Simulation summary

Q: What does r²SCAN+rVV10 give for Ca4Te3 (space group R-3m)?
A: The interband ε2 (0.5 eV) is 20, the interband ε2 (0.75 eV) is 5.0, the interband ε2 (1 eV) is 2.7, the interband ε2 (1.25 eV) is 1.8, the interband ε2 (1.5 eV) is 1.9 and the interband ε2 (2 eV) is 2.7.

Q: What does r2SCAN meta-GGA give for Mg5PdGa4 (space group P4/mmm)?
A: The interband ε2 (0.5 eV) is 152, the interband ε2 (0.75 eV) is 87, the interband ε2 (1 eV) is 42, the interband ε2 (1.25 eV) is 19, the interband ε2 (1.5 eV) is 12 and the interband ε2 (2 eV) is 5.8.